First-principles data

## MgNiN in P4_2/mmc, Mn_Mg, 1 in 8
r²SCAN results
remark: doubtful
average DOS within approximately ±0.4 eV of the Fermi level: 0.363 states/eV per atom
near-E_F spin polarization: -56.84 %
total magnetic moment per cell: 2.876 μ_B
largest single-site spin moment (m_max): 3.334 μ_B

## γ′-TaCo3
BEEF-vdW results
average DOS within approximately ±0.4 eV of the Fermi level: 1.107 states/eV per atom

## Zr3Ag in Pm-3n, Pd_Ag, 12.5% Pd
rev-vdW-DF2 results
average DOS within approximately ±0.4 eV of the Fermi level: 1.178 states/eV per atom

## C15 NbCr2 in Fd-3m, Ni substituting for Nb, 1 in 8
r²SCAN results
average DOS within approximately ±0.4 eV of the Fermi level: 0.942 states/eV per atom

## Ta3Fe in Pm-3n
HSE06 results
average DOS within approximately ±0.4 eV of the Fermi level: 0.499 states/eV per atom

## Nb6O in C2/m, neutral V_Nb (site 1 of 2), 28-atom cell
PBEsol results
average DOS within approximately ±0.4 eV of the Fermi level: 0.857 states/eV per atom

## Ba4Ga2O in P21/m, neutral Ga vacancy (6-fold site), 28-atom cell
r²SCAN results
average DOS within approximately ±0.4 eV of the Fermi level: 0.707 states/eV per atom

## tetra-auricupride (AuCu), Ag_Au, 25% Ag
HSE06 results
average DOS within approximately ±0.4 eV of the Fermi level: 0.231 states/eV per atom

## Ta3Ti2V2C7 in R-3m, F substituting for C (next to 6 Ta), 4.76% F
PBEsol results
average DOS within approximately ±0.4 eV of the Fermi level: 0.332 states/eV per atom

## tungsten diphosphide in Cmc2_1, Na_W, 1 in 12
SOGGA results
average DOS within approximately ±0.4 eV of the Fermi level: 0.239 states/eV per atom

## Nb3In in P4/mmm
HSE06 results
average DOS within approximately ±0.4 eV of the Fermi level: 0.455 states/eV per atom

## manganese in I-43m
OFR2 results
remark: doubtful
average DOS within approximately ±0.4 eV of the Fermi level: 1.109 states/eV per atom
near-E_F spin polarization: 7.61 %
largest single-site spin moment (m_max): 3.008 μ_B
experimental value: ordered moment 1.9 μB (α-Mn, for Mn, first of four inequivalent moments)

## HfNb2WN2 in P4mm, C_N (next to 4 Hf, 1 Nb and 1 W), 1 in 8
PBEsol results
average DOS within approximately ±0.4 eV of the Fermi level: 0.667 states/eV per atom

## cubic antiperovskite Ba3SnN
v2-sregTM results
average DOS within approximately ±0.4 eV of the Fermi level: 1.216 states/eV per atom

## Fr2AlSb2 in C2/c
r²SCAN results
average DOS within approximately ±0.4 eV of the Fermi level: 0.785 states/eV per atom

## RhSn2 in Fm-3m, Bi_Sn, 1 in 16
HSE06 results
average DOS within approximately ±0.4 eV of the Fermi level: 0.293 states/eV per atom

## ZrS in P4/nmm, Sc substituting for Zr, 1 in 16
HSE06 results
average DOS within approximately ±0.4 eV of the Fermi level: 0.473 states/eV per atom

## Hf4AlGe7 in C2
HSE06 results
average DOS within approximately ±0.4 eV of the Fermi level: 0.179 states/eV per atom

## MgAg6Al in P4/mmm, neutral V_Al, 32-atom cell
r2SCAN+D3(BJ)-ATM results
average DOS within approximately ±0.4 eV of the Fermi level: 0.278 states/eV per atom

## MgNi5Te6 in P-31m
LDA results
average DOS within approximately ±0.4 eV of the Fermi level: 0.624 states/eV per atom

## Ce2InGe2 in P4/mbm
LDA results
average DOS within approximately ±0.4 eV of the Fermi level: 3.719 states/eV per atom
near-E_F spin polarization: 35.72 %
largest single-site spin moment (m_max): 0.473 μ_B

## Zr2FeAl3 in R-3m
BEEF-vdW results
average DOS within approximately ±0.4 eV of the Fermi level: 0.934 states/eV per atom
near-E_F spin polarization: -5.11 %
largest single-site spin moment (m_max): 2.008 μ_B

## Ta2Ni3Rh in Amm2
r²SCAN results
average DOS within approximately ±0.4 eV of the Fermi level: 0.515 states/eV per atom

## YSc3Cu4 in P4/mmm
TM results
average DOS within approximately ±0.4 eV of the Fermi level: 0.799 states/eV per atom

## Zr3NbGa2C2 in P3m1
HSE06 results
average DOS within approximately ±0.4 eV of the Fermi level: 0.279 states/eV per atom

## NbSnS2Se2 in P-3m1, Sb_Sn, 1 in 4
r2SCAN+D3(BJ) results
average DOS within approximately ±0.4 eV of the Fermi level: 0.370 states/eV per atom

## V3Mn2Al2 in R-3m, neutral Vac_V (4-fold site), 28-atom cell
LDA results
remark: doubtful
average DOS within approximately ±0.4 eV of the Fermi level: 0.848 states/eV per atom
near-E_F spin polarization: -13.05 %
total magnetic moment per cell: 8.678 μ_B
largest single-site spin moment (m_max): 2.849 μ_B

## Ti5Ge3N in P6_3/mcm, neutral O_i, 36-atom cell
r²SCAN results
average DOS within approximately ±0.4 eV of the Fermi level: 0.495 states/eV per atom

## Ti2Co3Al3 in P4mm, Si_Al (12-fold site), 1 in 12
PBEsol results
average DOS within approximately ±0.4 eV of the Fermi level: 0.631 states/eV per atom

## V2Se in P4/nmm, Te_Se, 1 in 8
TM results
average DOS within approximately ±0.4 eV of the Fermi level: 0.792 states/eV per atom

## UCoGa5 in P4/mmm, Ni_Co, 1 in 4
TM results
average DOS within approximately ±0.4 eV of the Fermi level: 0.969 states/eV per atom

## Sc2Zn3Si in Fmmm
LDA results
average DOS within approximately ±0.4 eV of the Fermi level: 0.563 states/eV per atom